Calculated properties

Cd₃ZnSe₄ [No. 4], +1.5% [001] uniaxial strain
functional: Stillinger-Weber (force field)
energy relative to the unstrained cell: 1.477 meV/atom
uniaxial stress, positive in tension: 1.213 GPa

BaPbLaPO₆ [No. 216], (001) plane strained biaxially by +1%
functional: PBEsol
energy relative to the unstrained cell: 2.236 meV/atom
mean in-plane stress, positive in tension: 2.876 GPa

SnGe₃Se₂Te₂ [No. 6], (001) plane strained biaxially by -1%
functional: rev-vdW-DF2
energy relative to the unstrained cell: 1.521 meV/atom
mean in-plane stress, positive in tension: -0.867 GPa

aluminium oxychloride [No. 59], under uniaxial strain of +2% in the [100] direction, other dimensions fixed
functional: r2SCAN+rVV10
energy relative to the unstrained cell: 3.691 meV/atom
uniaxial stress, positive in tension: 4.245 GPa

PtCu4Al2 [R3m], +1.6% uniaxial strain along [0001], other dimensions held
functional: PET-OMAD-S (machine-learned potential)
energy relative to the unstrained cell: 2.329 meV/atom
uniaxial stress, positive in tension: 3.455 GPa

PbSnO₂, two-dimensional crystal, uniaxial strain of +0.75% parallel to the shortest primitive vector
functional: revPBE
energy relative to the unstrained cell: -0.004 meV/atom
uniaxial stress, positive in tension: -0.002 N/m

Mg₂Hg₃Zn₃S₈ [No. 156], (0001) plane strained biaxially by -1%
functional: PBE
energy relative to the unstrained cell: 1.528 meV/atom
mean in-plane stress, positive in tension: -0.978 GPa

Co₂Ni₂GeSi₃ [No. 6], -1.5% biaxial strain parallel to (001), zero out-of-plane strain
functional: PET-OMat-S (machine-learned potential)
energy relative to the unstrained cell: 7.218 meV/atom
mean in-plane stress, positive in tension: -6.407 GPa

NaLiMn₄S₈ [No. 216], (110) plane strained biaxially by +1%
functional: PET-OMat-S (machine-learned potential)
energy relative to the unstrained cell: 0.470 meV/atom
mean in-plane stress, positive in tension: 0.489 GPa

zinc-blende boron phosphide, (111) plane strained biaxially by -1.5%
functional: PBEsol
energy relative to the unstrained cell: 7.763 meV/atom
mean in-plane stress, positive in tension: -7.251 GPa

vanadyl arsenate [No. 31], (001) plane strained biaxially by -0.75%
functional: PBE+D3(BJ)
energy relative to the unstrained cell: 0.426 meV/atom
mean in-plane stress, positive in tension: -0.454 GPa

Ga₆PN₅ [No. 157], (0001) plane strained biaxially by +1.5%
functional: MACE-MPA-0 (machine-learned potential)
energy relative to the unstrained cell: 4.461 meV/atom
mean in-plane stress, positive in tension: 3.526 GPa